DFT results

With DFT-r2SCAN, we obtain for the (3 1 -2) monoclinic Re2Sc2B2C surface in C2/m a surface energy σ of 2.11 J/m^2.
Calculations on orthorhombic NiB (nickel monoboride) in Cmcm (temperature: 1400) with PET-MAD corrected by r2SCAN yield a difference between the highest and lowest linear thermal expansion coefficients along the crystallographic axes over 300–1400 K, from molecular dynamics with a DFT-corrected machine-learning potential of 8.5 ×10⁻⁶ K⁻¹.